DFT results

formula, symmetry, functional, remark, ω_max(Γ) [cm⁻¹]
Cd3Mg2Se4Te, Imm2, DFT-PBEsol, without LO-TO splitting, 284